Computed values

Q: What does PBEsol ΔSCF on r2SCAN+rVV10 geometries give for a C atom (in a molecule with no bond to the surface; bonded to 3 H and C) of intact adsorbed EtOH on α-cristobalite SiO$_{2}$ (101) with a trimethylsiloxy grafting density of 2.4 nm⁻² and a surface OH density of 2.4 nm⁻² (surface coverage 0.61 nm⁻²) (remark: its lab check passed, but had no case like this; one of several forms of this termination)?
A: The C 1s core ionization energy (relative to the vacuum level of the surface with no adsorbate, calibrated using one experimental peak) is 289.81 eV.